{"compound": "tetragonal GeC3", "space_group": "No. 115", "method": "GGA-PBE", "remark": "doubtful: the cell and its end members may not have kept one structure", "mixing energy relative to C and Ge in the Fd-3m structure [meV/atom]": 858.6}
{"compound": "cubic Ge7C", "space_group": "No. 215", "method": "GGA-PBEsol", "remark": "doubtful: it includes the strain energy of another functional's geometry", "mixing energy relative to C and Ge in the Fd-3m structure [meV/atom]": 328.2}
{"compound": "GeC7", "space_group": "P-43m", "method": "TPSS", "remark": "doubtful: it includes the strain energy of another functional's geometry", "mixing energy relative to C and Ge in the Fd-3m structure [meV/atom]": 730.3}
{"compound": "zinc-blende GeC", "space_group": "F-43m", "method": "r²SCAN", "remark": "doubtful: it includes the strain energy of another functional's geometry", "mixing energy relative to C and Ge in the Fd-3m structure [meV/atom]": 324.0}